{"formula": "the reaction Ti(C6H6)2* → Ti(cyclo[CCHCHCHCHCH])(C6H6)* + H* on Al-terminated γ-TiAl(110)", "xc": "harmonic transition-state theory on RPBE//rev-vdW-DF2", "remark": "may include the slab's own magnetism; the barrier may be too low, as DFT didn't follow the whole path; the reactant is unbound in this method, so this means little", "log10(kf/s⁻¹) at 200 °C": 4.3, "log10(kf/s⁻¹) at 300 °C": 5.7, "log10(kf/s⁻¹) at 400 °C": 6.6}
{"formula": "BHOC(CH3)(CHC(CH3)(O))(a) → BOC(CH3)(CHC(CH3)(O))(a) + H(a) on nickel(111)", "xc": "harmonic transition-state theory on optB88-vdW//rev-vdW-DF2", "remark": "the same calculation in rev-vdW-DF2 missed its lab check on barriers", "log10(kf/s⁻¹) at 200 °C": 11.6, "log10(kf/s⁻¹) at 300 °C": 12.1, "log10(kf/s⁻¹) at 400 °C": 12.4, "log10 of the site-normalized backward rate constant in s⁻¹ at unit coverages, 300 °C": 10.7}
{"formula": "the reaction Ta(N(CH3)2)5(NH)* → Ta(N(CH3)2)5* + NH* on N-terminated ε-TaN(10-11)", "xc": "harmonic transition-state theory on optB88-vdW//rev-vdW-DF2", "remark": "the same calculation in rev-vdW-DF2 missed its lab check on barriers", "log10(kf/s⁻¹) at 200 °C": 8.7, "log10(kf/s⁻¹) at 300 °C": 9.4, "log10(kf/s⁻¹) at 400 °C": 9.9, "log10 of the site-normalized backward rate constant in s⁻¹ at unit coverages, 300 °C": 2.2}
{"formula": "CH3N(CH3)CHCH(CH3)O* → CH3N(CH2)CHCH(CH3)O* + H* on the Si-terminated NiSi2(111) surface", "xc": "harmonic transition-state theory on optB88-vdW//rev-vdW-DF2", "remark": "the same calculation in rev-vdW-DF2 missed its lab check on barriers; no saddle was found on the path", "log10(kf/s⁻¹) at 200 °C": 4.9, "log10(kf/s⁻¹) at 300 °C": 6.4, "log10(kf/s⁻¹) at 400 °C": 7.5, "log10 of the site-normalized backward rate constant in s⁻¹ at unit coverages, 300 °C": 4.1}
{"formula": "the reaction COH* → OH* + C* on Si/Ti-terminated C54-TiSi2(131) (axes a < b < c)", "xc": "harmonic transition-state theory on optB88-vdW//rev-vdW-DF2", "remark": "the same calculation in rev-vdW-DF2 missed its lab check on barriers; the surface itself rearranges", "log10(kf/s⁻¹) at 200 °C": 11.2, "log10(kf/s⁻¹) at 300 °C": 11.6, "log10(kf/s⁻¹) at 400 °C": 11.9, "log10 of the site-normalized backward rate constant in s⁻¹ at unit coverages, 300 °C": -3.1}
{"formula": "reaction MoO2(acac)2* + O* → MoO2(acac)* + CH3C(O)2CHC(CH3)O* on Mo(110)", "case": "acac: acetylacetonate", "xc": "harmonic transition-state theory on rev-vdW-DF2", "remark": "this method missed its lab check on barriers; the saddle has no imaginary mode on a rigid slab", "log10 of the forward rate constant in s⁻¹ at 200 °C, per site at unit coverages": -4.7, "log10 of the forward rate constant in s⁻¹ at 300 °C, per site at unit coverages": -1.8, "log10 of the forward rate constant in s⁻¹ at 400 °C, per site at unit coverages": 0.3, "log10 of the site-normalized backward rate constant in s⁻¹ at unit coverages, 300 °C": -1.9}
{"formula": "bond scission of adsorbed Ru(CH3)Cl(CO)3 that gives RuCl(CO)3* and CH3* on the Al-terminated (100) surface of RuAl", "xc": "harmonic transition-state theory on r2SCAN+rVV10//rev-vdW-DF2", "remark": "the same calculation in rev-vdW-DF2 missed its lab check on barriers; no saddle, as the path falls straight to the products", "log10(kf/s⁻¹) at 200 °C": 9.7, "log10(kf/s⁻¹) at 300 °C": 10.3, "log10(kf/s⁻¹) at 400 °C": 10.7, "log10 of the site-normalized backward rate constant in s⁻¹ at unit coverages, 300 °C": 1.9}
{"formula": "loss of one H atom from adsorbed CNH to the Hf/N-terminated HfN(100) surface, leaving CN* and H*", "xc": "harmonic transition-state theory on optB88-vdW//rev-vdW-DF2", "remark": "the same calculation in rev-vdW-DF2 missed its lab check on barriers; the program warned about an electronic state", "log10(kf/s⁻¹) at 200 °C": 6.0, "log10(kf/s⁻¹) at 300 °C": 7.4, "log10(kf/s⁻¹) at 400 °C": 8.3, "log10 of the site-normalized backward rate constant in s⁻¹ at unit coverages, 300 °C": -3.1}
{"formula": "H loss from cyclo[CH2CH2CH2CH2CH2CH2CHCH]* to the surface, giving cyclo[CH2CH2CH2CHCH2CH2CHCH]* + H*, on Al/Ir-terminated IrAl(110)", "xc": "harmonic transition-state theory on optB88-vdW//rev-vdW-DF2", "remark": "the same calculation in rev-vdW-DF2 missed its lab check on barriers", "log10(kf/s⁻¹) at 200 °C": -0.6, "log10(kf/s⁻¹) at 300 °C": 1.7, "log10(kf/s⁻¹) at 400 °C": 3.3, "log10 of the site-normalized backward rate constant in s⁻¹ at unit coverages, 300 °C": 5.1, "log10 of the reactive uptake coefficient per gas-surface collision at T = 300 °C": -3.3}
{"formula": "reaction chd* → cyclo[CH2CHCHCHCHCH]* + H* on Si-terminated TiSi(210) (axes b < c < a)", "case": "chd: 1,3-cyclohexadiene", "xc": "harmonic transition-state theory on optB88-vdW//rev-vdW-DF2", "remark": "the same calculation in rev-vdW-DF2 missed its lab check on barriers", "log10(kf/s⁻¹) at 200 °C": 7.2, "log10(kf/s⁻¹) at 300 °C": 8.2, "log10(kf/s⁻¹) at 400 °C": 8.8, "log10 of the site-normalized backward rate constant in s⁻¹ at unit coverages, 300 °C": 10.5, "log10 of the reactive uptake coefficient per gas-surface collision at T = 300 °C": -0.2}
{"formula": "SiHOC(CF3)(CHC(CF3)(O))(a) → SiOC(CF3)(CHC(CF3)(O))(a) + H(a) on iridium(111)", "xc": "harmonic transition-state theory on r2SCAN+rVV10//rev-vdW-DF2", "remark": "the same calculation in rev-vdW-DF2 missed its lab check on barriers", "log10(kf/s⁻¹) at 200 °C": 10.4, "log10(kf/s⁻¹) at 300 °C": 10.9, "log10(kf/s⁻¹) at 400 °C": 11.3, "log10 of the site-normalized backward rate constant in s⁻¹ at unit coverages, 300 °C": 9.2}
{"formula": "reaction Ni(CH2CHCH2)(Cp)* → Ni(CH2CHCH2)* + (Cp)* on Ni/Si-terminated NiSi(111) precovered with 13.0 Si per nm²", "case": "supercell area of 1.16 nm²", "xc": "harmonic transition-state theory on r2SCAN+rVV10//rev-vdW-DF2", "remark": "the same calculation in rev-vdW-DF2 missed its lab check on clean surfaces' barriers; DFT didn't follow the whole path", "log10(kf/s⁻¹) at 200 °C": 4.1, "log10(kf/s⁻¹) at 300 °C": 5.8, "log10(kf/s⁻¹) at 400 °C": 7.0, "log10 of the site-normalized backward rate constant in s⁻¹ at unit coverages, 300 °C": -12.3, "log10 of the reactive uptake coefficient per gas-surface collision at T = 300 °C": -7.5}